Calculated properties

Rh2Ge [Pnma] | r2SCAN | square root of the Fermi-surface average of v_F² 2.38 10⁵ m/s
α-molybdenum digermanide | r2SCAN | square root of the Fermi-surface average of v_F² 3.19 10⁵ m/s | plasma frequency along the a axis 1.26 eV | ω<sub>p</sub>,b 1.30 eV | c-axis plasma frequency 1.31 eV
Ga<sub>2</sub>InNi<sub>3</sub> [P6/mmm, hexagonal] | r2SCAN | square root of the Fermi-surface average of v_F² 6.11 10⁵ m/s | plasma frequency along the a axis 3.24 eV | ω<sub>p</sub>,b 3.24 eV | c-axis plasma frequency 8.21 eV
AlBa<sub>5</sub>I<sub>4</sub> [I4/m, tetragonal] | r2SCAN | square root of the Fermi-surface average of v_F² 4.02 10⁵ m/s | plasma frequency along the a axis 1.64 eV | ω<sub>p</sub>,b 1.64 eV | c-axis plasma frequency 2.05 eV
AlNi<sub>4</sub>Si<sub>3</sub> [R3, rhombohedral] | r2SCAN | square root of the Fermi-surface average of v_F² 4.26 10⁵ m/s | plasma frequency along the a axis 3.13 eV | ω<sub>p</sub>,b 3.13 eV | c-axis plasma frequency 3.05 eV
Zr<sub>3</sub>Mg<sub>3</sub>N [Fd-3m, cubic] | r2SCAN | square root of the Fermi-surface average of v_F² 1.75 10⁵ m/s | plasma frequency along the a axis 1.62 eV | ω<sub>p</sub>,b 1.62 eV | c-axis plasma frequency 1.62 eV
Rh<sub>3</sub>Ca<sub>2</sub>Ge [R-3m, rhombohedral] | r2SCAN | square root of the Fermi-surface average of v_F² 5.04 10⁵ m/s | plasma frequency along the a axis 3.75 eV | ω<sub>p</sub>,b 3.75 eV | c-axis plasma frequency 5.00 eV
V<sub>2</sub>NbC [Cmcm, orthorhombic] | r2SCAN | square root of the Fermi-surface average of v_F² 4.20 10⁵ m/s
MoTa<sub>2</sub>Ti [Immm, orthorhombic] | r2SCAN | square root of the Fermi-surface average of v_F² 4.57 10⁵ m/s | plasma frequency along the a axis 6.88 eV | ω<sub>p</sub>,b 5.35 eV | c-axis plasma frequency 4.51 eV
PbTi<sub>3</sub> [P6<sub>3</sub>/mmc, hexagonal] | r2SCAN | square root of the Fermi-surface average of v_F² 2.19 10⁵ m/s | plasma frequency along the a axis 1.92 eV | ω<sub>p</sub>,b 1.92 eV | c-axis plasma frequency 2.69 eV
Al<sub>3</sub>AgY<sub>2</sub> [Cm, monoclinic] | r2SCAN | square root of the Fermi-surface average of v_F² 4.47 10⁵ m/s | plasma frequency along the a axis 3.31 eV | ω<sub>p</sub>,b 3.26 eV | c-axis plasma frequency 2.98 eV
Ti<sub>3</sub>C<sub>2</sub>N [Immm, orthorhombic] | r2SCAN | square root of the Fermi-surface average of v_F² 6.59 10⁵ m/s | plasma frequency along the a axis 5.26 eV | ω<sub>p</sub>,b 5.68 eV | c-axis plasma frequency 5.09 eV
Rh4Si3As [Pm] | r2SCAN | square root of the Fermi-surface average of v_F² 5.84 10⁵ m/s | plasma frequency along the a axis 1.65 eV | ω<sub>p</sub>,b 5.16 eV | c-axis plasma frequency 2.33 eV
AlBa<sub>4</sub>Si<sub>3</sub> [Amm2, orthorhombic] | r2SCAN | square root of the Fermi-surface average of v_F² 2.72 10⁵ m/s | plasma frequency along the a axis 2.11 eV | ω<sub>p</sub>,b 1.66 eV | c-axis plasma frequency 0.69 eV
Ti<sub>2</sub>ScN<sub>2</sub> [Immm, orthorhombic] | r2SCAN | square root of the Fermi-surface average of v_F² 3.76 10⁵ m/s | plasma frequency along the a axis 4.27 eV | ω<sub>p</sub>,b 3.83 eV | c-axis plasma frequency 3.77 eV
CdTi<sub>4</sub>C<sub>3</sub> [P6<sub>3</sub>/mmc, hexagonal] | r2SCAN | square root of the Fermi-surface average of v_F² 4.48 10⁵ m/s | plasma frequency along the a axis 3.77 eV | ω<sub>p</sub>,b 3.77 eV | c-axis plasma frequency 1.64 eV